Calculated properties

DFT-r2SCAN run on Y2O2Te (I4/mmm) finished: shear modulus of elasticity = 42.5 GPa, tensile modulus = 109 GPa, Poisson's ratio (μ) = 0.29, crystallographic density D_x = 5.84 g cm⁻³, bulk modulus = 84.3 GPa, universal anisotropy factor A_U = 1.8
DFT-r2SCAN run on Li8PbO6 (R-3) finished: shear modulus of elasticity = 56.0 GPa, tensile modulus = 139 GPa, Poisson's ratio (μ) = 0.24, crystallographic density D_x = 4.33 g cm⁻³, bulk modulus = 91.0 GPa, universal anisotropy factor A_U = 0.81
DFT-r2SCAN run on BaCuTeO6 (P312) finished: shear modulus of elasticity = 40.1 GPa, tensile modulus = 105 GPa, Poisson's ratio (μ) = 0.31, crystallographic density D_x = 5.32 g cm⁻³, bulk modulus = 90.6 GPa, universal anisotropy factor A_U = 0.99
r²SCAN+rVV10 run on C7H9ClN4O2 (P-1) finished: shear modulus of elasticity = 5.8 GPa, tensile modulus = 15.3 GPa, Poisson's ratio (μ) = 0.32, crystallographic density D_x = 1.68 g cm⁻³, bulk modulus = 13.9 GPa, universal anisotropy factor A_U = 4.5
DFT-r2SCAN run on MgPtCuAu (Pmmm) finished: shear modulus of elasticity = 64.6 GPa, tensile modulus = 170 GPa, Poisson's ratio (μ) = 0.31, crystallographic density D_x = 13.4 g cm⁻³, bulk modulus = 151 GPa, universal anisotropy factor A_U = 0.51
DFT-r2SCAN run on YRu2GaC (Cmcm) finished: shear modulus of elasticity = 55.9 GPa, tensile modulus = 151 GPa, Poisson's ratio (μ) = 0.35, crystallographic density D_x = 7.92 g cm⁻³, bulk modulus = 168 GPa, universal anisotropy factor A_U = 0.48
r²SCAN+rVV10 run on C13H8BrClFNO (P-1) finished: shear modulus of elasticity = 5.0 GPa, tensile modulus = 13.1 GPa, Poisson's ratio (μ) = 0.31, crystallographic density D_x = 1.86 g cm⁻³, bulk modulus = 10.9 GPa, universal anisotropy factor A_U = 7.3
r²SCAN+rVV10 run on TlAlTe2 (I4/mcm) finished: shear modulus of elasticity = 17.2 GPa, tensile modulus = 43.1 GPa, Poisson's ratio (μ) = 0.25, crystallographic density D_x = 6.52 g cm⁻³, bulk modulus = 28.4 GPa, universal anisotropy factor A_U = 0.38
DFT-r2SCAN run on Ti3PdC (Cmcm) finished: shear modulus of elasticity = 68.8 GPa, tensile modulus = 182 GPa, Poisson's ratio (μ) = 0.32, crystallographic density D_x = 6.15 g cm⁻³, bulk modulus = 167 GPa, universal anisotropy factor A_U = 0.36
DFT-r2SCAN run on AuInAs2 (C2/m) finished: shear modulus of elasticity = 28.9 GPa, tensile modulus = 74.6 GPa, Poisson's ratio (μ) = 0.29, crystallographic density D_x = 8.57 g cm⁻³, bulk modulus = 55.5 GPa, universal anisotropy factor A_U = 1.6
DFT-r2SCAN run on Y4AuAl3 (P4/mmm) finished: shear modulus of elasticity = 34.8 GPa, tensile modulus = 89.7 GPa, Poisson's ratio (μ) = 0.29, crystallographic density D_x = 5.61 g cm⁻³, bulk modulus = 71.3 GPa, universal anisotropy factor A_U = 1.9
DFT-r2SCAN run on LaZn2Ge2 (I4/mmm) finished: shear modulus of elasticity = 27.0 GPa, tensile modulus = 72.7 GPa, Poisson's ratio (μ) = 0.35, crystallographic density D_x = 6.94 g cm⁻³, bulk modulus = 78.7 GPa, universal anisotropy factor A_U = 1.6
r²SCAN+rVV10 run on Ba4BiAsO (Cmcm) finished: shear modulus of elasticity = 20.9 GPa, tensile modulus = 53.2 GPa, Poisson's ratio (μ) = 0.27, crystallographic density D_x = 5.78 g cm⁻³, bulk modulus = 38.6 GPa, universal anisotropy factor A_U = 0.40
DFT-r2SCAN run on Hf2Pt2GaBi (I-42d) finished: shear modulus of elasticity = 60.5 GPa, tensile modulus = 159 GPa, Poisson's ratio (μ) = 0.31, crystallographic density D_x = 13.5 g cm⁻³, bulk modulus = 142 GPa, universal anisotropy factor A_U = 0.18
r²SCAN+rVV10 run on Ba5SiSb2 (Pnma) finished: shear modulus of elasticity = 16.5 GPa, tensile modulus = 41.1 GPa, Poisson's ratio (μ) = 0.24, crystallographic density D_x = 4.91 g cm⁻³, bulk modulus = 25.9 GPa, universal anisotropy factor A_U = 0.42
DFT-r2SCAN run on LaHf2Ni9 (R-3m) finished: shear modulus of elasticity = 68.8 GPa, tensile modulus = 182 GPa, Poisson's ratio (μ) = 0.32, crystallographic density D_x = 10.4 g cm⁻³, bulk modulus = 171 GPa, universal anisotropy factor A_U = 0.22
DFT-r2SCAN run on Zr4CuGa (I422) finished: shear modulus of elasticity = 36.5 GPa, tensile modulus = 98.9 GPa, Poisson's ratio (μ) = 0.35, crystallographic density D_x = 7.03 g cm⁻³, bulk modulus = 113 GPa, universal anisotropy factor A_U = 0.61
DFT-r2SCAN run on La2PtZn (P21/m) finished: shear modulus of elasticity = 13.1 GPa, tensile modulus = 36.6 GPa, Poisson's ratio (μ) = 0.40, crystallographic density D_x = 8.47 g cm⁻³, bulk modulus = 59.1 GPa, universal anisotropy factor A_U = 2.7
DFT-r2SCAN run on Fe3Al (Immm) finished: shear modulus of elasticity = 66.0 GPa, tensile modulus = 174 GPa, Poisson's ratio (μ) = 0.32, crystallographic density D_x = 6.62 g cm⁻³, bulk modulus = 158 GPa, universal anisotropy factor A_U = 7.2 [experiment: Fe3Al (DO3, Fm-3m): Young's modulus 140 GPa (listed for Cr-containing Fe3Al (about 5% Cr, minor Mo, Nb, Zr, B)), density 6.72 g/cm³ (nominal Fe3Al, alloy listed with about 2.5 wt% Cr and 1 wt% Nb); Fe3Al (Fm-3m): bulk modulus 136 GPa (298 K, isothermal)]
DFT-r2SCAN run on Mn2Pd6Ag (C2/m) finished: shear modulus of elasticity = 53.3 GPa, tensile modulus = 143 GPa, Poisson's ratio (μ) = 0.34, crystallographic density D_x = 10.4 g cm⁻³, bulk modulus = 153 GPa, universal anisotropy factor A_U = 1.3
DFT-r2SCAN run on CuMnGaS3 (Cm) finished: shear modulus of elasticity = 28.0 GPa, tensile modulus = 74.7 GPa, Poisson's ratio (μ) = 0.33, crystallographic density D_x = 4.03 g cm⁻³, bulk modulus = 75.1 GPa, universal anisotropy factor A_U = 0.89
r²SCAN+rVV10 run on C6H4N2O7U (C2) finished: shear modulus of elasticity = 9.7 GPa, tensile modulus = 25.0 GPa, Poisson's ratio (μ) = 0.28, crystallographic density D_x = 3.00 g cm⁻³, bulk modulus = 16.7 GPa, universal anisotropy factor A_U = 3.2
DFT-r2SCAN run on NaClO2 (C2/c) finished: shear modulus of elasticity = 14.2 GPa, tensile modulus = 36.4 GPa, Poisson's ratio (μ) = 0.28, crystallographic density D_x = 2.55 g cm⁻³, bulk modulus = 24.6 GPa, universal anisotropy factor A_U = 2.0 [experiment: density 2.468 g/cm³]
DFT-r2SCAN run on Zr13S24 (P-1) finished: shear modulus of elasticity = 28.3 GPa, tensile modulus = 68.7 GPa, Poisson's ratio (μ) = 0.21, crystallographic density D_x = 3.82 g cm⁻³, bulk modulus = 33.3 GPa, universal anisotropy factor A_U = 2.4
DFT-r2SCAN run on Sc6FeCo5 (Immm) finished: shear modulus of elasticity = 58.4 GPa, tensile modulus = 146 GPa, Poisson's ratio (μ) = 0.25, crystallographic density D_x = 5.48 g cm⁻³, bulk modulus = 98.1 GPa, universal anisotropy factor A_U = 0.04
DFT-r2SCAN run on Nd4MgIr (F-43m) finished: shear modulus of elasticity = 23.4 GPa, tensile modulus = 61.2 GPa, Poisson's ratio (μ) = 0.31, crystallographic density D_x = 7.42 g cm⁻³, bulk modulus = 53.2 GPa, universal anisotropy factor A_U = 0.01
r²SCAN+rVV10 run on MgBeTe2 (I-42d) finished: shear modulus of elasticity = 22.8 GPa, tensile modulus = 59.2 GPa, Poisson's ratio (μ) = 0.30, crystallographic density D_x = 4.37 g cm⁻³, bulk modulus = 48.2 GPa, universal anisotropy factor A_U = 0.66
DFT-r2SCAN run on ZrMo5 (C2/m) finished: shear modulus of elasticity = 99.0 GPa, tensile modulus = 259 GPa, Poisson's ratio (μ) = 0.31, crystallographic density D_x = 9.59 g cm⁻³, bulk modulus = 228 GPa, universal anisotropy factor A_U = 0.28
DFT-r2SCAN run on RbOH (Cmc21) finished: shear modulus of elasticity = 13.0 GPa, tensile modulus = 33.4 GPa, Poisson's ratio (μ) = 0.29, crystallographic density D_x = 3.61 g cm⁻³, bulk modulus = 25.9 GPa, universal anisotropy factor A_U = 1.1 [experiment: RbOH (orthorhombic): density 3.2 g/cm³ (298 K)]
DFT-r2SCAN run on Er2Cu2In (P4/mbm) finished: shear modulus of elasticity = 37.2 GPa, tensile modulus = 96.8 GPa, Poisson's ratio (μ) = 0.30, crystallographic density D_x = 9.45 g cm⁻³, bulk modulus = 81.8 GPa, universal anisotropy factor A_U = 0.30
DFT-r2SCAN run on LaAuZnIn (F-43m) finished: shear modulus of elasticity = 22.4 GPa, tensile modulus = 61.0 GPa, Poisson's ratio (μ) = 0.36, crystallographic density D_x = 9.46 g cm⁻³, bulk modulus = 74.8 GPa, universal anisotropy factor A_U = 0.00
DFT-r2SCAN run on Sc6TeSe2S3 (C2/m) finished: shear modulus of elasticity = 49.4 GPa, tensile modulus = 125 GPa, Poisson's ratio (μ) = 0.27, crystallographic density D_x = 4.55 g cm⁻³, bulk modulus = 91.1 GPa, universal anisotropy factor A_U = 1.3